[DFT (r2SCAN)] NbPt2 (Immm): principal EFG component V_zz at the Nb site = 3.27 ×10²¹ V/m², niobium electric field gradient (EFG) asymmetry parameter = 0.83, absolute value of the nuclear quadrupole coupling constant of niobium = 25.3 MHz, highest zero-field quadrupole resonance frequency of the Nb nuclei = 3.97 MHz
[DFT (r2SCAN)] tetragonal Mn2Co2Ir2AlSi (P-4m2): principal EFG component V_zz at the Co site = -0.84 ×10²¹ V/m², cobalt electric field gradient (EFG) asymmetry parameter = 0.96, absolute value of the nuclear quadrupole coupling constant of cobalt = 8.53 MHz, highest zero-field quadrupole resonance frequency of the Co nuclei = 1.65 MHz, principal EFG component V_zz at the Al site = -0.13 ×10²¹ V/m², aluminum electric field gradient (EFG) asymmetry parameter = 0.00
[DFT (r2SCAN)] CuZnAuF6 (C2/c): principal EFG component V_zz at the Cu site = -19.4 ×10²¹ V/m², copper electric field gradient (EFG) asymmetry parameter = 0.05, absolute value of the nuclear quadrupole coupling constant of copper = 103 MHz, highest zero-field quadrupole resonance frequency of the Cu nuclei = 51.6 MHz, principal EFG component V_zz at the Zn site = 5.18 ×10²¹ V/m², zinc electric field gradient (EFG) asymmetry parameter = 0.34
[DFT (r2SCAN)] monoclinic Ba8RhPt2Au (P2/m): principal EFG component V_zz at the Rh site = 0.47 ×10²¹ V/m², rhodium electric field gradient (EFG) asymmetry parameter = 0.80
[r2SCAN+rVV10] orthorhombic K3WS4 (Pnma): principal EFG component V_zz at the W site = -15.3 ×10²¹ V/m², tungsten electric field gradient (EFG) asymmetry parameter = 0.18
[DFT (r2SCAN)] rhombohedral Sr2Cu5Au12 (R-3m): principal EFG component V_zz at the Sr site = 4.85 ×10²¹ V/m², strontium electric field gradient (EFG) asymmetry parameter = 0.00, absolute value of the nuclear quadrupole coupling constant of strontium = 35.8 MHz, highest zero-field quadrupole resonance frequency of the Sr nuclei = 5.96 MHz
[DFT (r2SCAN)] monoclinic Ba2Pd6GaGe (C2/m): principal EFG component V_zz at the Ba site = 2.92 ×10²¹ V/m², barium electric field gradient (EFG) asymmetry parameter = 0.78, absolute value of the nuclear quadrupole coupling constant of barium = 16.7 MHz, highest zero-field quadrupole resonance frequency of the Ba nuclei = 9.14 MHz, principal EFG component V_zz at the Ga site = -13.4 ×10²¹ V/m², gallium electric field gradient (EFG) asymmetry parameter = 0.15
[r2SCAN+U] trigonal AgZnCrF6 (P-31c): principal EFG component V_zz at the Ag site = -1.52 ×10²¹ V/m², silver electric field gradient (EFG) asymmetry parameter = 0.00, principal EFG component V_zz at the Zn site = 2.12 ×10²¹ V/m², zinc electric field gradient (EFG) asymmetry parameter = 0.00, absolute value of the nuclear quadrupole coupling constant of zinc = 6.25 MHz, highest zero-field quadrupole resonance frequency of the Zn nuclei = 1.87 MHz
[DFT (r2SCAN)] tetragonal CaLaMgAg (P4mm): principal EFG component V_zz at the Ca site = 0.16 ×10²¹ V/m², calcium electric field gradient (EFG) asymmetry parameter = 0.00, absolute value of the nuclear quadrupole coupling constant of calcium = 0.162 MHz, highest zero-field quadrupole resonance frequency of the Ca nuclei = 0.035 MHz, principal EFG component V_zz at the La site = -0.14 ×10²¹ V/m², lanthanum electric field gradient (EFG) asymmetry parameter = 0.00
[DFT (r2SCAN)] orthorhombic MgZrZn3 (Cmcm): principal EFG component V_zz at the Mg site = -0.42 ×10²¹ V/m², magnesium electric field gradient (EFG) asymmetry parameter = 0.34, absolute value of the nuclear quadrupole coupling constant of magnesium = 2.00 MHz, highest zero-field quadrupole resonance frequency of the Mg nuclei = 0.587 MHz, principal EFG component V_zz at the Zr site = -12.1 ×10²¹ V/m², zirconium electric field gradient (EFG) asymmetry parameter = 0.14
[DFT (r2SCAN)] cubic VNi4Pt (F-43m): principal EFG component V_zz at the V site = 0.00 ×10²¹ V/m², principal EFG component V_zz at the Ni site = -0.81 ×10²¹ V/m², nickel electric field gradient (EFG) asymmetry parameter = 0.00, absolute value of the nuclear quadrupole coupling constant of nickel = 3.16 MHz, highest zero-field quadrupole resonance frequency of the Ni nuclei = 1.58 MHz, principal EFG component V_zz at the Pt site = 0.00 ×10²¹ V/m²
[r2SCAN+rVV10] tetragonal KAuTe2 (P4/mbm): principal EFG component V_zz at the K site = 0.079 ×10²¹ V/m², potassium electric field gradient (EFG) asymmetry parameter = 0.00, absolute value of the nuclear quadrupole coupling constant of potassium = 0.115 MHz, highest zero-field quadrupole resonance frequency of the K nuclei = 0.058 MHz, principal EFG component V_zz at the Te site = -56.3 ×10²¹ V/m², tellurium electric field gradient (EFG) asymmetry parameter = 0.01
[DFT (r2SCAN)] orthorhombic Ca2AgAu (Amm2): principal EFG component V_zz at the Ag site = 5.72 ×10²¹ V/m², silver electric field gradient (EFG) asymmetry parameter = 0.84
[DFT (r2SCAN)] hexagonal Y3IrGa3Ge2 (P-62m): principal EFG component V_zz at the Y site = 2.51 ×10²¹ V/m², yttrium electric field gradient (EFG) asymmetry parameter = 0.22, principal EFG component V_zz at the Ga site = -10.4 ×10²¹ V/m², gallium electric field gradient (EFG) asymmetry parameter = 0.30, absolute value of the nuclear quadrupole coupling constant of gallium = 42.9 MHz, highest zero-field quadrupole resonance frequency of the Ga nuclei = 21.8 MHz
[DFT (r2SCAN)] Li4RuSbO6 (C2): principal EFG component V_zz at the Ru site = -18.4 ×10²¹ V/m², ruthenium electric field gradient (EFG) asymmetry parameter = 0.08, absolute value of the nuclear quadrupole coupling constant of ruthenium = 205 MHz, highest zero-field quadrupole resonance frequency of the Ru nuclei = 61.4 MHz, principal EFG component V_zz at the Sb site = 2.70 ×10²¹ V/m², antimony electric field gradient (EFG) asymmetry parameter = 0.53
[DFT (r2SCAN)] tetragonal LaAg2Zn4 (I4/mmm): principal EFG component V_zz at the La site = -1.05 ×10²¹ V/m², lanthanum electric field gradient (EFG) asymmetry parameter = 0.00, absolute value of the nuclear quadrupole coupling constant of lanthanum = 5.22 MHz, highest zero-field quadrupole resonance frequency of the La nuclei = 1.12 MHz, principal EFG component V_zz at the Ag site = -3.04 ×10²¹ V/m², silver electric field gradient (EFG) asymmetry parameter = 0.00